First-principles data

compound; symmetry; case; functional; strain energy [meV per atom]; mean in-plane normal stress in the tension-positive convention [GPa]
Ti3Ta3C4Si2; P3m1; +1.5% biaxial strain in the (10-10) plane; SevenNet-0 (machine-learned potential); 5.197; 4.397
WTiCN; P-3m1, trigonal; under biaxial strain of -0.75% in the (0001) plane; SevenNet-l3i5 (machine-learned potential); 2.446; -5.269
ScIn4GaN6; C2/m, monoclinic; under biaxial strain of -2.4% in the (001) plane; DFT-PBEsol; 15.30; -8.939
ordered AgCl0.6I0.4; Immm, orthorhombic; +3% biaxial (001) strain at constant perpendicular cell length; GFN1-xTB (tight binding); 16.48; 3.309